At the r2SCAN+SOC level, cubic TaAl3 intermetallic in Fm-3m shows a formation enthalpy of 0.23 eV/atom. Experimentally, TaAl3 (I4/mmm) has a formation enthalpy of -95.3 kJ/mol (298 K, Knudsen effusion mass spectrometry). According to r2SCAN+rVV10, GeAs4S7 in P-3m1 has a formation enthalpy of -0.15 eV/atom. At the DFT-r2SCAN level, orthorhombic Ca8Zn6CdGa intermetallic in Cmmm shows a formation enthalpy of -0.28 eV/atom. According to PET-MAD-S 1.6 (machine-learned potential), Ba2N6BrCl in Pm has a formation enthalpy of -1.08 eV/atom. At the DFT-PBEsol level, B2Al4Sb3As3 in P3m1 shows a formation enthalpy of 0.01 eV/atom. At the DFT-PBEsol level, rhombohedral sodium mercury manganese chloride Na2HgMnCl6 in R3 (spins ferromagnetic) shows a formation enthalpy of -1.23 eV/atom. According to DFT-HSE06, In2AsB2P5 in I-4m2 (remark: doubtful: it includes the strain energy of another functional's geometry) has a formation enthalpy of 0.21 eV/atom. At the DFT-HSE06 level, trigonal cesium scandium mercury fluoride CsScHgF6 in P312 (remark: doubtful: it includes the strain energy of another functional's geometry) shows a formation enthalpy of -3.02 eV/atom. According to vdW-DF3-opt1, rhombohedral aluminum bismuth selenide AlBi2Se4 in R-3m has a formation enthalpy of -0.41 eV/atom. According to MACE-MPA-0 (machine-learned potential), rhombohedral platinum gold silicide Pt3AuSi6 in R-3m has a formation enthalpy of -0.35 eV/atom. At the DFT-HSE06 level, tetragonal calcium iridium nickel phosphide Ca2IrNi3P4 in P-4m2 shows a formation enthalpy of -0.84 eV/atom. At the PET-OMat-S (machine-learned potential) level, monoclinic Co2Pt2NiAl intermetallic in C2/m shows a formation enthalpy of -0.32 eV/atom.